We ran r2SCAN+rVV10 on the reaction O-[C3H9Si]* + GaCl3 → O-GaCl2* + [C3H9Si]Cl at a full inhibitor layer of (dimethylamino)trimethylsilane (bound by SiMe3(NMe2) + H* → SiC3H9* + C2H7N; 2.5 per nm²) on amorphous HfO2 with 6.7 OH per nm² (1.19 nm² cell) (remark: one patch of a glass that a learned potential made) and found that its reacting Si-Cl distance at the transition state is 2.31 Å, its reacting Ga-O distance at the transition state is 1.87 Å, its reacting Si-O distance at the transition state is 2.28 Å and its reacting Ga-Cl distance at the transition state is 2.57 Å.